ordered Mg₀.₅Zn₀.₅O (space group Pmc2₁), Y dopant on a Mg site (Y_{Mg}), chemically ordered alloy by DD-RSH-CAM => d_min(Y–O), q = +1 2.11 Å, off-center displacement of Y (charge state +1) 0.09 Å